Computed values

r2SCAN gives Rb2PbBi2 (No. 72) (NM calculation) a theoretical density of 5.54 g/cm3 and a cohesive energy of 2.10 eV atom⁻¹.